Computed values

ZrO2, tetragonal, S.G. P42/nmc, cation sites 6.25% Ca and 12.5% Nb (stress-free, one quasi-random Zr26Nb4Ca2O64 cell) was studied in r2SCAN+rVV10, where its ECN of Nb equals 5.2, its average bond length of Nb equals 1.973 angstrom, its ECN of Zr equals 6.4, its average bond length of Zr equals 2.143 angstrom, its ECN of Ca equals 7.6 and its average bond length of Ca equals 2.340 angstrom.